First-principles data

## amorphous In-Zn mixed oxide with a molar In-to-Zn ratio of 2:1, O atom (bonded to 3 In and 1 Zn; 2.73 Å from the defect) at an O vacancy holding one H (charge -1; as H on metal; the missing O was bonded to 3 In and 1 Zn; nearest metals Zn at 1.8 Å, In at 1.8 Å, In at 2.2 Å, Zn at 2.9 Å and In at 3.2 Å)
LAK on r2SCAN geometries results
remark: such values missed their lab check; a learned potential made the glass; it may ionize in a larger cell; metals trap two of the electrons, and in HSE06 such forms are almost never as stable as charge +1
nuclear quadrupole coupling constant C_Q of ¹⁷O: -2.15 MHz

## bare α-Al2O3(0001), C atom (bonded to 2 F and C, and to Al of the surface) of intact adsorbed hexafluorobutadiene, coverage 0.73 per nm²
HSE06 ΔSCF on r2SCAN+rVV10 geometries results
remark: not checked against measurements
C 1s core-electron binding energy shift (ΔCEBE) relative to C bound to 2 F and C in an isolated C4F6 molecule: -3.11 eV

## OH-containing amorphous SiO2 (OH/Si molar ratio 1/6, cell composition Si36O75H6), reaction Si-O + HCl → Si-Cl + H-O of one molecule with one Si-O bond, single typical site: bond length 1.59 Å, Si under attack with 4 O neighbors, departing O with 2 Si neighbors and a bond angle of 172°
r2SCAN on r2SCAN+rVV10 geometries results
remark: not checked against measurements; the glass is a bond-switching model
E(pre-reaction complex) − E(empty glass) − E(free molecule): 0.40 eV

## substrate-free HfO2 film with a thickness of 6 cation layers, cut parallel to the (001) plane of the polar Pca21 crystal, polarization along c, per 26 Å² cell: 3 H2O on each side, 1 H⁺ removed from the positive side and added to the negative side
r2SCAN+rVV10 results
remark: not checked against measurements
average bond length of 3-fold coordinated O at the negative polar surface: 2.10 Å
mean Bader charge q_B of oxygen with 3 cation neighbours at the negatively polarised face: -1.32 e
mean bond distance of OH with 1 neighboring cation at the surface with negative polarization charge: 2.14 Å
mean net charge from Bader analysis of OH with 1 cation neighbour on the polarisation's negative face: -0.68 e
d_avg(OH–cation) for 2-fold coordination at the negative polar surface: 2.15 Å
mean Bader charge of μ_2-OH on the face at the negative end of the polarization: -0.67 e

## low-density amorphous structure of InGaZnO4 at 5.53 grams per cubic centimetre, O atom (bonded to 1 In, 1 Ga and 1 Zn; to 2 In, 1 Ga and 1 Zn without the defect; 2.88 Å from the defect) at an O vacancy holding one H (charge -1; as H on metal; the missing O was bonded to 2 In, 1 Ga and 1 Zn; nearest metals Zn at 1.6 Å, In at 2.0 Å, In at 2.7 Å, Ga at 3.3 Å and Zn at 3.4 Å)
LAK on r2SCAN geometries results
remark: such values missed their lab check; a learned potential made the glass; metals trap two of the electrons, and in HSE06 such forms are almost never as stable as charge +1; includes a lasting rearrangement of the glass; the sign means little, as η is near 1
nuclear quadrupole coupling constant C_Q of ¹⁷O: -5.24 MHz

## the gas-phase dissociative electron attachment e⁻ + Ru(C2H4)(CO)2 → Ru(C2H4)(CO)⁻ + CO
r2SCAN-D4//ωB97X-D3(BJ) results
remark: not checked against measurements
thermochemical onset at 0 K: 0.97 eV

## low-density amorphous form of SiO2, one HCl molecule
r2SCAN on r2SCAN+rVV10 geometries results
remark: not checked against measurements; the glass is a bond-switching model; in some cells the top is approximate, as no saddle converged
median E_a for permeation (highest transition state on the easiest route through the glass vs. the free gas, n = 5 cells): 0.14 eV
overall diffusion barrier along the optimal minimum-energy path (MEP) through the glass, referenced to the lowest-energy site (5-cell median): 0.35 eV

## ZrO2 in the amorphous state, one H2 molecule
r2SCAN+rVV10 results
remark: not checked against measurements; a learned potential made the glass; for the intact gas, which may also react with the glass; in some cells the gas reacts beyond the saddle, or a lower path may be missing
median E_a for permeation (highest transition state on the easiest route through the glass vs. the free gas, n = 5 cells): 2.02 eV
permeation barrier including zero-point energy, from the gas phase to the top of the easiest path through the glass (median over 5 cells): 2.20 eV
overall diffusion barrier along the optimal minimum-energy path (MEP) through the glass, referenced to the lowest-energy site (5-cell median): 1.73 eV
E_diff incl. ZPE (top of easiest path through the glass vs. lowest site, median of 5 cells): 1.77 eV

## monoclinic Al7BN8 (Cm), tantalum-on-boron substitution (Ta_{B}), ordered phase of the alloy
DD-RSH-CAM results
remark: a charge may not be stable; the carriers may be the host's own; a further charge may be stable
lowest charge state that is stable: -4 e

## layered hexagonal AlN alloyed with Y (16.7% of the cation sublattice), flat layers imposed, in-plane cell vectors of the wurtzite phase's (0001) plane scaled by +3% biaxial strain, one special quasi-random Al40Y8N48 cell
r2SCAN results
remark: not checked against measurements
energy relative to the wurtzite film: 229.3 meV per formula unit

## V_O near the interfaces of a Hf0.5Zr0.5O2/SiO2 bilayer on Si(001), 4.7 Å into the amorphous Hf0.5Zr0.5O2 from interface 3, the second interface of SiO2 with Hf0.5Zr0.5O2, at a site bonded to 2 Hf + 1 Zr, Fermi level at the VBM of Si, against O2 molecules
HSE06 results
remark: one site in one model; includes a wider rearrangement of the stack; not converged with the cell's size; a lower structure may be missing; not checked against measurements
formation energy, charge state +2: 4.37 eV

## Cu(100), with half a layer of Cl in fourfold hollows (c(2×2)), recoil ejection of Cl from the surface, Cl knocked outward at 0° to the surface normal, no atom higher, 4 Cl-Cu bonds to the substrate, 1.01 nm² supercell at 0 K
r2SCAN molecular dynamics results
remark: not checked against measurements
estimated outward kinetic energy of the ejected Cl atom after a recoil of 5.098 eV: 1.54 eV